Crystal, Symmetry, Method, Remark, Total magnetic moment per atom [Bohr magnetons per atom]
NaSn3Te4, Cmmm, r2SCAN+rVV10, -, 0.0
YZr4N, C2/c, r²SCAN, -, 0.0
Ag16Cu8MoP7Se32, P1, r²SCAN, the magnetic order is undecided, 0.0
Ca2Si5N8, Cc, HSE06, -, 0.0